## tetragonal Ta$_2$Se [P4/nmm, tetragonal], B-for-Se substitution, 1 out of 8
HSE12s results
density of states N(E) averaged over approximately E$_F$ ± 0.4 eV: 0.353 states/eV per atom

## cubic LaAu$_4$Sb [F$\bar{4}$3m, cubic], neutral B at an interstitial site, 24-atom simulation cell
hybrid DFT (HSE06) results
density of states N(E) averaged over approximately E$_F$ ± 0.4 eV: 0.288 states/eV per atom

## Ti$_2$AlC MAX phase [P6$_3$/mmc, hexagonal], Pt-for-Ti substitution, Pt doping level: 6.25%
HSEsol results
density of states N(E) averaged over approximately E$_F$ ± 0.4 eV: 0.281 states/eV per atom

## monoclinic Pd$_8$Au$_2$Te [C2/m, monoclinic]
BLYP results
density of states N(E) averaged over approximately E$_F$ ± 0.4 eV: 0.848 states/eV per atom

## TiMoAuAl [Pmmm]
DFT (PBEsol) results
density of states N(E) averaged over approximately E$_F$ ± 0.4 eV: 0.648 states/eV per atom

## monoclinic In$_8$N$_7$As [Pm, monoclinic], neutral In vacancy (site 5 of 8), 32-atom simulation cell
HSE12s results
remark: doubtful: the cell, or its vacuum, may be too small for this result
density of states N(E) averaged over approximately E$_F$ ± 0.4 eV: 0.085 states/eV per atom

## hexagonal Ba$_3$Sr$_2$Sb$_3$ [P6$_3$/mcm, hexagonal]
DFT (r2SCAN) results
density of states N(E) averaged over approximately E$_F$ ± 0.4 eV: 0.374 states/eV per atom

## monoclinic ZrVS$_4$ [Pc, monoclinic]
BLYP results
density of states N(E) averaged over approximately E$_F$ ± 0.4 eV: 0.299 states/eV per atom
near-E$_F$ spin polarization: 81.73 %
maximum spin magnetic moment on a single atom: 1.197 μB

## monoclinic Pd$_2$AuAgSn$_4$ [P2/m, monoclinic], neutral Sn vacancy (next to 2 Ag, 1 Au and 3 Pd), 32-atom simulation cell
hybrid DFT (HSE06) results
density of states N(E) averaged over approximately E$_F$ ± 0.4 eV: 0.337 states/eV per atom

## L12 Pt$_3$Sn, Cu-for-Sn substitution, Cu doping level: 12.5%
SCAN+rVV10 results
density of states N(E) averaged over approximately E$_F$ ± 0.4 eV: 0.464 states/eV per atom

## Nb4AuSiC2 [P-6m2]
AM05 results
density of states N(E) averaged over approximately E$_F$ ± 0.4 eV: 0.498 states/eV per atom

## trigonal TaMoSiC$_3$ [P3m1, trigonal], Ge-for-C substitution (next to 3 Mo and 1 Ta), 1 out of 12
DFT (PBEsol) results
remark: doubtful: the average over energy may be far from the value at the Fermi level itself, and can even change the other way
density of states N(E) averaged over approximately E$_F$ ± 0.4 eV: 0.337 states/eV per atom

## trigonal Hf$_3$RhCu$_2$Al$_3$ [P31m, trigonal], Ru-for-Rh substitution, 1 out of 6
mBEEF results
density of states N(E) averaged over approximately E$_F$ ± 0.4 eV: 0.648 states/eV per atom

## La2CoPt3Ge4 [C222]
DFT (PBEsol) results
density of states N(E) averaged over approximately E$_F$ ± 0.4 eV: 0.550 states/eV per atom
near-E$_F$ spin polarization: -1.76 %
maximum spin magnetic moment on a single atom: 1.064 μB

## tetragonal nickel aluminate [I4$_1$/amd, tetragonal], Mn-for-Ni substitution, 1 out of 4
DFT (PBEsol) results
density of states N(E) averaged over approximately E$_F$ ± 0.4 eV: 0.437 states/eV per atom
near-E$_F$ spin polarization: -56.45 %
total spin moment m$_s$ of the cell: 10.88 μB
maximum spin magnetic moment on a single atom: 3.998 μB

## cubic MgRhPdZn [F$\bar{4}$3m, cubic], In-for-Mg substitution, 1 out of 8
rev-vdW-DF2 results
remark: doubtful
density of states N(E) averaged over approximately E$_F$ ± 0.4 eV: 0.256 states/eV per atom

## tetragonal Ir$_3$Si [I4/mcm, tetragonal], Pb-for-Si substitution, 1 out of 8
DFT (LDA) results
density of states N(E) averaged over approximately E$_F$ ± 0.4 eV: 0.629 states/eV per atom

## monoclinic W$_2$P$_3$ [C2/m, monoclinic]
SOGGA11 results
density of states N(E) averaged over approximately E$_F$ ± 0.4 eV: 0.351 states/eV per atom

## NbNi2Al [P63/mmc], Zn substituting for Al, 1 in 8
hybrid DFT (HSE06) results
remark: doubtful: the average over energy may be far from the value at the Fermi level itself, and can even change the other way
density of states N(E) averaged over approximately E$_F$ ± 0.4 eV: 0.335 states/eV per atom

## monoclinic Sc$_6$HfZrO$_{12}$ [Pm, monoclinic]
DFT (PBEsol) results
density of states N(E) averaged over approximately E$_F$ ± 0.4 eV: 0.145 states/eV per atom
Hill-averaged shear modulus G$_H$: 94.18 GPa
E$_{Hill}$: 244.4 GPa
largest normal-mode wavenumber at the simulation cell's Brillouin-zone center: 630.6 cm^-1
mixing enthalpy with respect to P21/m Sc$_3$ZrO$_6$ and P21/m Sc$_3$HfO$_6$: 0.011 meV per atom
Poisson's ratio (Hill): 0.297

## monoclinic PdAuSn$_8$ [P2/c, monoclinic]
DFT (LDA) results
density of states N(E) averaged over approximately E$_F$ ± 0.4 eV: 0.404 states/eV per atom

## orthorhombic La$_2$Rh$_3$Co$_2$B$_4$ [Fmmm, orthorhombic]
HISS results
density of states N(E) averaged over approximately E$_F$ ± 0.4 eV: 0.221 states/eV per atom

## 4H-niobium diselenide [P$\bar{6}$m2, hexagonal]
DFT (LDA) results
density of states N(E) averaged over approximately E$_F$ ± 0.4 eV: 0.745 states/eV per atom

## monoclinic Ga$_2$Al$_4$N$_5$As [Cm, monoclinic], neutral N vacancy (site 3 of 5), 24-atom simulation cell
DFT (LDA) results
density of states N(E) averaged over approximately E$_F$ ± 0.4 eV: 0.129 states/eV per atom

## Ta2Nb2TiC5 [R3m], Hf substituting for Nb (site 2 of 2), 1 in 8
DFT (PBEsol) results
density of states N(E) averaged over approximately E$_F$ ± 0.4 eV: 0.317 states/eV per atom

## La3Ru [Pnma], Au substituting for Ru, 1 in 8
r²SCAN+rVV10 results
density of states N(E) averaged over approximately E$_F$ ± 0.4 eV: 1.081 states/eV per atom

## trigonal Ni$_6$AuAg$_3$In$_2$ [P3m1, trigonal], neutral In vacancy (13-fold site), 36-atom simulation cell
DFT (PBEsol) results
density of states N(E) averaged over approximately E$_F$ ± 0.4 eV: 1.158 states/eV per atom

## tetragonal PtNi$_3$CuAl$_3$ [P4mm, tetragonal]
TM results
density of states N(E) averaged over approximately E$_F$ ± 0.4 eV: 0.433 states/eV per atom

## Y3Ag2Al7 [C2/m], Ni substituting for Al (6-fold site), 1 in 21
hybrid DFT (HSE06) results
density of states N(E) averaged over approximately E$_F$ ± 0.4 eV: 0.365 states/eV per atom

## orthorhombic Sc$_4$PdGa$_3$ [Pmm2, orthorhombic], Ta-for-Sc substitution (next to 7 Ga), 1 out of 16
hybrid DFT (HSE06) results
density of states N(E) averaged over approximately E$_F$ ± 0.4 eV: 0.545 states/eV per atom

## hexagonal V$_2$NAs [P6$_3$/mmc, hexagonal], Nb-for-vanadium substitution, 1 out of 16
DFT (LDA) results
density of states N(E) averaged over approximately E$_F$ ± 0.4 eV: 0.779 states/eV per atom

## hexagonal ZrTa$_4$C$_3$ [P6$_3$/mmc, hexagonal], Sn-for-Ta substitution (6-fold site), Sn doping level: 12.5%
r²SCAN+rVV10 results
density of states N(E) averaged over approximately E$_F$ ± 0.4 eV: 0.486 states/eV per atom